r²SCAN+rVV10 shifted to the HSE06 gap gives K$_{2}$Cu$_{2}$TiTe$_{4}$ in C222 a refractive index n (λ → ∞) of 2.74, a high-frequency relative permittivity of 7.50, a RI at 589 nm of 3.61, a birefringence Δn at long wavelengths of 0.097, a 589 nm birefringence of 0.170 and a direct-transition absorption onset at α = 1 × 10⁴ cm⁻¹ of 1.87 eV. r²SCAN+rVV10 shifted to the HSE06 gap predicts that C$_{10}$H$_{14}$ClNO$_{3}$ in P2$_{1}$ has a refractive index n (λ → ∞) of 1.68, a high-frequency relative permittivity of 2.81, a RI at 589 nm of 1.71, a birefringence Δn at long wavelengths of 0.155, a 589 nm birefringence of 0.173 and a constringence of 31.